First-principles data

Sn3PtS8 (P-3m1, No. 164)
functional: PET-MAD-S 1.6+D3(BJ) (machine-learned potential)
K_0: 43 GPa

Ca6ZnAl (I4/mmm, No. 139)
functional: DFT (PBEsol)
K_0: 25 GPa

SrScAgTe3 (Cmcm, No. 63)
functional: PET-OMAD-S (machine-learned potential)
K_0: 41 GPa

AgCu5 (Cmmm, No. 65)
functional: EAM (force field)
K_0: 144 GPa

Mo3Co (Pm-3n, No. 223)
functional: DFT (PBEsol)
K_0: 272 GPa

V10Mo (C2/m)
functional: PET-MAD-S 1.6 (machine-learned potential)
K_0: 136 GPa

AgZnPO4 (I-4, No. 82)
functional: DFT (PBEsol)
K_0: 81 GPa

Ti2Nb4Mo8AlAg (C2/m, No. 12)
functional: DFT (PBEsol)
K_0: 209 GPa